Calculated properties

When Ba3B6O11(OH)2 [Pc] is calculated with DFT (r2SCAN) (remark: without LO-TO splitting), the highest Γ-point phonon frequency is 3431 cm^-1.

We ran DFT (r2SCAN) on Cu3MgScSe4 [P-43m, cubic] and found that its gravimetric heat capacity at constant volume (298 K) is 0.367 kJ/(kg K).

We ran r2SCAN + SOC on electrons in Sr3Ga2O6 [I4/mmm, tetragonal] and found that its absolute Seebeck coefficient S(T = 300 K) at doping level N = 1e+18 cm⁻³ is -386 uV/K, its absolute Seebeck coefficient S(T = 300 K) at doping level N = 1e+19 cm⁻³ is -198 uV/K and its absolute Seebeck coefficient S(T = 300 K) at doping level N = 1e+20 cm⁻³ is -67 uV/K.

When LaPS [Pnma] (at 600 K) is calculated with DFT (r2SCAN), the κph is 2.5 W/mK, the κ_lat without phonon-isotope scattering is 2.5 W/mK, the lattice thermal conductivity at a crystallite size of 100 nm is 2.0 W/mK, the lattice thermal diffusivity (D_lat) is 1.5 mm²/s, the volumetric heat capacity at constant volume is 1.73 MJ/(m³ K) and the specific-heat-weighted anharmonic phonon linewidth in percent of frequency is 2.5.